[r2SCAN meta-GGA] Lu2Pb4O7 [Aem2], NM calculation: formation energy = -2.20 eV atom⁻¹